Within PET-OMat-S (machine-learned potential), monoclinic Sr-Pd-Sn compound Sr₂Pd₆Sn (C2/m, #12) is found to have a formation energy of -0.6 eV/atom.
orthorhombic Ti₄TaNbP₂ (titanium tantalum niobium phosphide) (Amm2, #38) was studied in N12, where its formation energy equals -1.0 eV/atom.
rhombohedral Rb₃K₂CuAsP (R3m, #160) was studied in PBEsol, where its formation energy equals -0.3 eV/atom.
Within PBEsol, LaScVAsO8 (I-4m2) is found to have a formation energy of -2.6 eV/atom.
triclinic Sr-Cu-Au-Sn compound Sr₂Cu₃AuSn₄ (P1, #1) was studied in PBEsol, where its formation energy equals -0.4 eV/atom.
Within MACE-MPA-0 (machine-learned potential), tetragonal Er-V-Ga compound ErV₂Ga₄ (I4/mmm, #139) is found to have a formation energy of -0.4 eV/atom.
BaCoSe2O8 (C2/m) was studied in r²SCAN, where its formation energy equals -1.4 eV/atom.
Within PBEsol, tetragonal ordered Ga₀.₈Al₀.₂Sb (I4̄, #82) is found to have a formation energy of -0.1 eV/atom.
orthorhombic Hf-Ti-In compound Hf₃TiIn (Cmcm, #63) was studied in TM (remark: doubtful: it includes the strain energy of another functional's geometry), where its formation energy equals -0.1 eV/atom.
HfTiN2 (P-3m1) was studied in PBEsol, where its formation energy equals -1.9 eV/atom.
ZrPt2Se5Te (Cm) was studied in r2SCAN+rVV10 (remark: doubtful: it includes the strain energy of another functional's geometry), where its formation energy equals -0.7 eV/atom.
Within PET-OMAD-S (machine-learned potential), rhombohedral Ti-Ta-Ru-Cu compound Ti₄TaRu₃Cu₂ (R3m, #160) is found to have a formation energy of -0.4 eV/atom.
Within vdW-DF-C09, W2VSe6 (Cm) (remark: doubtful: it includes the strain energy of another functional's geometry) is found to have a formation energy of -0.6 eV/atom.
triclinic Cs₂Rb₂AgAu₃S₂Se₂ (P1, #1) was studied in r²SCAN, where its formation energy equals -0.9 eV/atom.
tetragonal Fe-Co-Pd compound Fe₇Co₅Pd₂ (P4/mmm, #123) was studied in HSE06, where its formation energy equals -0.4 eV/atom.
tetragonal Ca-La-Y compound Ca₂LaY (P4mm, #99) was studied in PET-OMat-S (machine-learned potential), where its formation energy equals 0.0 eV/atom.